DFT results

Within r2SCAN, diffusion of the Al self-interstitial along the (211) twin boundary in θ-CuAl2 (remark: not checked against measurements; the defect's lowest form includes an antisite, and might come apart) is found to have a point-defect segregation energy from bulk CuAl₂ (negative if exothermic) of -0.74 eV.